DFT results

(100)-oriented CaC2-type LuC<sub>2</sub> surface, d<sub>slab</sub> = 8.8 Å
functional: PBEsol
surface energy: 1.5 J/m2

(100)-oriented orthorhombic Ga<sub>2</sub>AlAs<sub>3</sub> surface (Imm2), d<sub>slab</sub> = 6.0 Å
functional: PBEsol
surface energy: 0.8 J/m2